Simulation summary

Compound & Symmetry & Theory & Atomic volume [Å³/atom] \\
\hline
calcium gallium telluride (CaGa$_{2}$Te$_{4}$) & #97 & r2SCAN+rVV10 & 31 \\